Compound  Symmetry  Functional  Remark  Lowest optical phonon at the zone centre (negative if imaginary) [cm⁻¹]
BaMn$_{2}$O$_{6}$Sr  P-6m2  PET-OMat-S (machine-learned potential)  not the ground state  -64.90
Al$_{3}$GaO$_{8}$Zn$_{2}$  Cm  MACE-MPA-0 (machine-learned potential)  -  110.7